Computed values

[r²SCAN] orthorhombic La₃Ni₂O₇ (space group Cmcm): Curie Weiss temperature = 192 K
[r²SCAN] tetragonal TaV₂Sn (space group P4/mmm) (remark: The state that began with all its spins parallel has moments of quite other sizes, and lies 78 meV per spin above this order in r2SCAN, which is far more than in the model. So its spins don't follow the model, and none of these values can be relied on): Curie Weiss temperature = 799 K